Calculated properties

Task: estimate the PBEsol on HSE06 geometries result for the Ta(Ga) defect in wurtzite GaN (P6₃mc, No. 186) (charge +1, spin 1/2, about Cs symmetry, nucleus: Ga with 4 N at 1.93 to 1.97 Å, 3.19 Å from the atom with the most spin).
Answer: e²qQ/h for ⁶⁹Ga 14.0 MHz and integrated spin magnetization in the atom's Voronoi volume 0.015 electrons